Calculated properties

At the r2SCAN+U level, orthorhombic SnVO<sub>4</sub> in Cmmm shows a mean V spin moment together with the spin it induces in its surroundings of 1 μB.
At the DFT-r2SCAN level, orthorhombic Ti<sub>2</sub>Ni<sub>5</sub>Pt in Pbam shows a theoretical band gap with SOC of 0.00 eV.